Computed values

- wurtzite GaN (P6<sub>3</sub>mc, No. 186), Pt<sub>i</sub>, charge +3, spin 1/2, about C1 symmetry, nucleus: Ga with 4 N at 1.82 to 2.22 Å, 1 Pt at 2.40 Å and 2 Ga at 2.63 to 2.73 Å, 2.4 Å from the atom with the most spin: hybrid DFT (HSE06) (remark: this charge is never the stable one; the isotropic part lacks core polarization) principal ⁶⁹Ga hyperfine value (smallest in size) -64.1 MHz, principal ⁶⁹Ga hyperfine value (middle in size) -73.3 MHz, principal ⁶⁹Ga hyperfine value (largest in size) -79.5 MHz